Calculations on Co2 S25 (P1) (pair in the close arrangement) with rVV10 yield a shortest distance between the two Co atoms of 2.796 Å.
Calculations on Mg7CoGe6O21 (R-3) (middle pair) with DFT-r2SCAN yield a shortest distance between the two Co atoms of 4.002 Å.
With DFT-r2SCAN, we obtain for Co1 Ga4 Mg2 Pd7 Sc2 (Imma) (two widely spaced dopants) a shortest distance between the two Co atoms of 5.384 Å.
With DFT-r2SCAN, we obtain for Al13 Co1 Nb12 (Cm) (pair in the close arrangement) a shortest distance between the two Co atoms of 2.581 Å.